{"formula": "gaseous P(SH)2", "case": "name: bis(sulfanyl)phosphorus", "xc": "G0W0@ωB97X-D3(BJ)//ωB97X-D3(BJ)", "remark": "not checked against measurements", "binding energy of occupied level 13 counted down from the HOMO, degenerate levels counted once [eV]": 22.9, "binding energy of occupied level 14 counted down from the HOMO, degenerate levels counted once [eV]": 24.3}
{"formula": "gaseous Zr(NMe2)2", "case": "name: bis(dimethylamido)zirconium", "xc": "G0W0@ωB97X-D3(BJ)//ωB97X-D3(BJ)", "remark": "not checked against measurements; a ground state's spin is unsure; spin-contaminated", "binding energy of occupied level 13 counted down from the HOMO, degenerate levels counted once [eV]": 27.0, "binding energy of occupied level 14 counted down from the HOMO, degenerate levels counted once [eV]": 35.7}